DFT results

Within r2SCAN+U, Li2 Ni3 O14 P4 (P21/c) is found to have a largest spin magnetic moment in an atom-centered sphere of 1.74 Bohr magnetons, an average spin splitting in the highest 1 eV of occupied states of 0.017 eV, an average spin splitting in the lowest 1 eV of unoccupied states of 0.009 eV and an energy of the most stable non-altermagnetic spin configuration with respect to the most stable altermagnetic one of 0.9 meV per magnetic atom. Fe1 Mg6 Mn1 O8 (P4/mmm) was studied in r2SCAN+U, where its largest spin magnetic moment in an atom-centered sphere equals 4.15 Bohr magnetons.